First-principles data

Calculations on KLaGeS4 [P21] with r2SCAN+rVV10 and r2SCAN (remark: signs depend on the cell's orientation) yield a piezoelectric constant e14 of -0.01 C/m², a piezoelectric constant e16 of -0.04 C/m², a piezoelectric constant e21 of 0.21 C/m², a piezoelectric constant e22 of 0.77 C/m², a piezoelectric constant e23 of -0.07 C/m² and a piezoelectric constant e25 of -0.02 C/m². Calculations on YScGe2O7 [C2] with DFT (r2SCAN) (remark: signs depend on the cell's orientation) yield a piezoelectric constant e34 of -1.08 C/m² and a piezoelectric constant e36 of 0.41 C/m². With r2SCAN+U and HSE06, we obtain for Li3CrF6 [Pna21] (remark: signs depend on the cell's orientation) a piezoelectric constant e15 of 0.03 C/m², a piezoelectric constant e24 of -0.16 C/m², a piezoelectric constant e31 of -0.06 C/m², a piezoelectric constant e32 of -0.11 C/m² and a piezoelectric constant e33 of -0.01 C/m². Calculations on PdVO4 [I41md] with r2SCAN+U and HSE06 (remark: signs depend on the cell's orientation) yield a piezoelectric constant e15 of 0.13 C/m², a piezoelectric constant e31 of -0.34 C/m² and a piezoelectric constant e33 of 0.48 C/m². Calculations on Gd4Al4O11 [Pm] with r2SCAN and PBEsol (remark: signs depend on the cell's orientation) yield a piezoelectric constant e31 of -0.17 C/m², a piezoelectric constant e32 of 0.00 C/m², a piezoelectric constant e33 of 0.02 C/m² and a piezoelectric constant e35 of -0.05 C/m². Calculations on the magnesium zinc chromium nitride MgZn2CrN4 [Pmn21] with DFT (r2SCAN) (remark: signs depend on the cell's orientation) yield a piezoelectric constant e15 of 0.09 C/m², a piezoelectric constant e24 of 0.54 C/m², a piezoelectric constant e31 of 0.61 C/m², a piezoelectric constant e32 of 0.28 C/m² and a piezoelectric constant e33 of -0.82 C/m². Calculations on the hafnium tin oxide Hf3SnO8 [P2] with DFT (r2SCAN) (remark: signs depend on the cell's orientation) yield a piezoelectric constant e14 of 0.38 C/m², a piezoelectric constant e16 of 0.25 C/m², a piezoelectric constant e21 of -0.08 C/m², a piezoelectric constant e22 of -0.12 C/m², a piezoelectric constant e23 of -0.11 C/m² and a piezoelectric constant e25 of 0.09 C/m². Calculations on YP3O9 [Cc] with DFT (r2SCAN) (remark: signs depend on the cell's orientation) yield a piezoelectric constant e11 of -0.11 C/m², a piezoelectric constant e12 of -0.19 C/m², a piezoelectric constant e13 of -0.12 C/m², a piezoelectric constant e15 of -0.02 C/m², a piezoelectric constant e24 of 0.16 C/m² and a piezoelectric constant e26 of 0.09 C/m².